First-principles data

a-SiO<sub>2</sub> (4.1 OH/nm²), band of the rock of CH2 bonded to C and N (mixed with the rock of CH3 bonded to C; 2 modes per cell) at the reacting site after the step O-H* + SiMe3(NEt2) → O-SiMe2(NEt2)* + CH4, 1.5 nm² cell | r²SCAN+rVV10 (remark: one small patch, and a learned potential made the glass; the product may have lower forms) | relative contribution of the named vibration to the band 44 %